Computed values

1. Ti3TaWC5 in R3m, neutral Ta-on-Ti antisite (TaTi) (site 3 of 3), 40-atom supercell: r²SCAN density of electronic states g(E) within roughly 0.4 eV on either side of the Fermi level 0.260 states/eV per atom
2. Au3Sb2 in R-3m, Pb atom occupying a Sb lattice site (PbSb), sublattice concentration 1/14: OFR2 density of electronic states g(E) within roughly 0.4 eV on either side of the Fermi level 0.440 states/eV per atom
3. SrRh4P3 in P4/mmm, S substituting for P (4-fold site), 1 in 12: GGA-PBEsol density of electronic states g(E) within roughly 0.4 eV on either side of the Fermi level 0.389 states/eV per atom
4. Ru5Si3 in Pbam, Sb atom occupying a Si lattice site (SbSi) (8-fold site), sublattice concentration 1/12: rev-vdW-DF2 density of electronic states g(E) within roughly 0.4 eV on either side of the Fermi level 0.775 states/eV per atom
5. Ti3Co2Pd2As4 in Pm, Ir atom occupying a Pd lattice site (IrPd) (10-fold site), sublattice concentration 1/6: LDA density of electronic states g(E) within roughly 0.4 eV on either side of the Fermi level 0.703 states/eV per atom
6. CaPd2Zn2 in P4/mbm, In atom occupying a Pd lattice site (InPd), sublattice concentration 1/12: r2SCAN+SOC density of electronic states g(E) within roughly 0.4 eV on either side of the Fermi level 0.344 states/eV per atom
7. Mg2In9Sn in P4/mmm, Ca atom occupying a Mg lattice site (CaMg), sublattice concentration 1/4: LDA density of electronic states g(E) within roughly 0.4 eV on either side of the Fermi level 0.443 states/eV per atom
8. CsMnVCl6 in P312, neutral interstitial O (O_i), 27-atom supercell: r2SCAN+rVV10 (remark: doubtful: the cell isn't fully relaxed) density of electronic states g(E) within roughly 0.4 eV on either side of the Fermi level 0.454 states/eV per atom, DOS spin polarization near EF 55.69 %, total spin moment ms of the cell 22.25 μB, highest spin moment of any atom 4.509 μB
9. Sc5Al3 in C2/m: SG4 density of electronic states g(E) within roughly 0.4 eV on either side of the Fermi level 1.058 states/eV per atom
10. Y6Ga2Al in P-62m: SOGGA density of electronic states g(E) within roughly 0.4 eV on either side of the Fermi level 1.307 states/eV per atom
11. Nb4AlC2 in Cmcm, In substituting for Al, 1 in 4: r²SCAN density of electronic states g(E) within roughly 0.4 eV on either side of the Fermi level 0.418 states/eV per atom
12. Sc5AsSe5 in C2/m: r²SCAN density of electronic states g(E) within roughly 0.4 eV on either side of the Fermi level 0.335 states/eV per atom
13. ZrPd6Zn in P4/mmm, neutral Pd-on-Zn antisite (PdZn), 32-atom supercell: r2SCAN-L density of electronic states g(E) within roughly 0.4 eV on either side of the Fermi level 0.660 states/eV per atom
14. TaRhP in P31m, neutral P monovacancy (VP) (3-fold site), 27-atom supercell: r²SCAN density of electronic states g(E) within roughly 0.4 eV on either side of the Fermi level 0.621 states/eV per atom
15. tetragonal Pt3Al in P4/mbm, Zn atom occupying an Al lattice site (ZnAl), 25% Zn doping: AM05 density of electronic states g(E) within roughly 0.4 eV on either side of the Fermi level 0.625 states/eV per atom
16. PtTe2 in P-3m1: rev-vdW-DF2 density of electronic states g(E) within roughly 0.4 eV on either side of the Fermi level 0.378 states/eV per atom
17. CoCuIn in Cmcm, Fe atom occupying a Co lattice site (FeCo), sublattice concentration 1/8: HSE density of electronic states g(E) within roughly 0.4 eV on either side of the Fermi level 0.266 states/eV per atom, DOS spin polarization near EF -0.27 %, total spin moment ms of the cell 1.415 μB, highest spin moment of any atom 3.298 μB
18. In3O4 in I4_1/amd, Zn atom occupying an In lattice site (ZnIn) (4-fold site), sublattice concentration 1/12: BEEF-vdW density of electronic states g(E) within roughly 0.4 eV on either side of the Fermi level 0.132 states/eV per atom
19. MoAl5 in P6_322: MS-B86bl density of electronic states g(E) within roughly 0.4 eV on either side of the Fermi level 0.193 states/eV per atom
20. Nb2CrMn in Fm-3m: SOGGA11 density of electronic states g(E) within roughly 0.4 eV on either side of the Fermi level 0.796 states/eV per atom
21. CaTi2InGa3 in Fmm2: r²SCAN density of electronic states g(E) within roughly 0.4 eV on either side of the Fermi level 0.728 states/eV per atom, Hill shear modulus 49.43 GPa, modulus of elasticity (Hill average) 124.2 GPa, mixing enthalpy with respect to I4/mmm CaTi2Ga4 and I4/mmm CaTi2In4 21.47 meV/atom, VRH Poisson's ratio 0.257, longitudinal sound velocity vl (polycrystalline) 5.106 km/s
22. ordered Hf0.5Zr0.375Ti0.125 in Pmn2_1, Na atom occupying a Zr lattice site (NaZr) (site 1 of 2), sublattice concentration 1/12: r²SCAN density of electronic states g(E) within roughly 0.4 eV on either side of the Fermi level 0.938 states/eV per atom
23. Fe6AlGe in P-6m2: GGA-PBEsol density of electronic states g(E) within roughly 0.4 eV on either side of the Fermi level 0.850 states/eV per atom, DOS spin polarization near EF -14.98 %, highest spin moment of any atom 2.136 μB
24. EuAg4In8 in C2/m: r²SCAN density of electronic states g(E) within roughly 0.4 eV on either side of the Fermi level 0.437 states/eV per atom, DOS spin polarization near EF 25.90 %, highest spin moment of any atom 6.976 μB